Calculated properties

According to r2SCAN+rVV10, Cu3AsS4(010)/Sr3P4(010) has a separation work of 0.993 J/m², a shortest interfacial contact distance of 2.14 Å and an interface dipole barrier of 1.52 eV.
At the r2SCAN+rVV10 level, SiGe(110)/ScNiBi(110) shows a separation work of 1.95 J/m² and a shortest interfacial contact distance of 2.25 Å.
According to r2SCAN+rVV10, InSe(0001) [P63/mmc]/GaAs(111)A, fit 2 has a separation work of 0.367 J/m², a shortest interfacial contact distance of 2.97 Å and an interface dipole barrier of -0.247 eV.
According to r2SCAN+rVV10, P-3m1 HfSe2(0001) on Ibam SiS2(110), fit 2 has a separation work of 0.152 J/m², a shortest interfacial contact distance of 3.34 Å and an interface dipole barrier of 0.0650 eV.
According to r2SCAN+rVV10, ZnSe(110)/HfSiO4(101) has a separation work of 0.626 J/m², a shortest interfacial contact distance of 1.97 Å and an interface dipole barrier of 1.21 eV.
At the r2SCAN+rVV10 level, Hf3Ge2(111)/NbAs(101) shows a separation work of 3.48 J/m², a shortest interfacial contact distance of 2.51 Å and a contact potential of -0.518 eV.
According to r2SCAN+rVV10, P4/mmm TiAl(101) on P-3m1 Ba5Nb4O15(0001) (remark: this method failed a lab check: work of separation) has a separation work of 1.28 J/m².
According to r2SCAN+rVV10, Im-3m Na(110) on C2/c Ta6S(100) has a separation work of 1.22 J/m², a shortest interfacial contact distance of 2.69 Å and a contact potential of -1.04 eV.